Calculated properties

rev-vdW-DF2 gives the loss of chlorine from Al(N(CH3)2)3Cl* to form Al(N(CH3)2)3* and Cl* on aluminum-terminated RuAl(100) a dTS(Al-Cl), breaking bond of 2.68 Å, a ν_imag of the transition state (magnitude, slab frozen) of 47 cm-1, a Bader charge on the adsorbate in the transition state (net) of -1.41 e and a zero-point energy contribution to the forward activation barrier of -0.05 eV.

rev-vdW-DF2 on r2SCAN+rVV10 geometries predicts that one Li atom on a free-standing trigonal-prismatic (1H) WSe2 monolayer lacking one Se atom in the upper face and the Se atom directly beneath it (remark: not checked against measurements; the path crosses beside the opening) has an Eb for penetration through the sheet, from the landing site of 3.41 eV.